BaGa$_{2}$Si$_{2}$O$_{8}$ (C2/c, #15), point defect O$_{i}$
functional: r²SCAN with HSE06 band edges
double donor level (+2/+1) above E$_{v}$: 0.33 eV
double donor level (+2/+1) below E$_{c}$: 5.67 eV
donor level (+1/0) above E$_{v}$: 1.39 eV
donor level (+1/0) below E$_{c}$: 4.60 eV
acceptor level (0/-1) above E$_{v}$: 3.00 eV
acceptor level (0/-1) below E$_{c}$: 3.00 eV

LuAlO$_{3}$ (lutetium orthoaluminate) (Pnma, #62), (100)-oriented surface, top layer 2 O, then Lu, from the bulk band edges
functional: DFT-HSE06
electron affinity (EA): 0.0 eV

KTbS2 (R-3m), S vacancy, in the growth that favours it most
functional: r²SCAN+rVV10 with HSE06 band edges
remark: further charges may be stable
formation energy ΔE$_{f}$ with the Fermi level at the center of the bandgap: -0.24 eV

Ba$_{2}$LaInTe$_{5}$ (Cmc2$_{1}$, #36), (010)-oriented surface, top layer Te, then Te, from the bulk band edges
functional: r²SCAN+rVV10
ionization energy: 5.8 eV

Li$_{3}$NbO$_{4}$ (trilithium niobate) (I-43m, #217)
functional: DFT-r2SCAN
Nb–O nearest-neighbor distance: 1.88 Å
Li–O nearest-neighbor distance: 2.05 Å

Zr$_{2}$Pt$_{2}$GaBi (I-42d, #122), point defect V$_{Pt}$, in the growth that favours it most
functional: r²SCAN with HSE06 band edges
remark: further charges may be stable
formation energy ΔE$_{f}$ with the Fermi level at the center of the bandgap: 1.57 eV

zircon-type hafnium(IV) silicate (I4$_{1}$/amd, #141), diffusion of interstitial La, 3+ charge state
functional: DFT-r2SCAN
E$_{m}$ along [0 0 1]: 1.91 eV
upper-bound estimate of the three-dimensional migration energy barrier: 2.38 eV

α-quartz-type GaAsO4 (P3121)
functional: DFT-r2SCAN
As–O nearest-neighbor distance: 1.68 Å
Ga–O nearest-neighbor distance: 1.83 Å

CoCrTe$_{4}$ (P2/m, #10)
functional: r²SCAN+rVV10
atomic volume: 24 Å3/atom

Ti6O (P-31m), (0001) surface, ending in O over 3 Ti
functional: DFT-r2SCAN
work function Φ: 4.0 eV

quartz (silicon(IV) oxide) (P3$_{2}$21, #154), nearest-neighbor C$_{O}$–S$_{O}$ pair
functional: DFT-HSE06
remark: the host may rearrange around C_O–S_O(+2)
double donor level (+2/+1) above E$_{v}$: 1.77 eV
double donor level (+2/+1) below E$_{c}$: 6.01 eV

ZnCoF$_{6}$ (R-3, #148), (01-12)-oriented surface, top layer F, then 2 F, from the bulk band edges
functional: r²SCAN+U
electron affinity (EA): 8.0 eV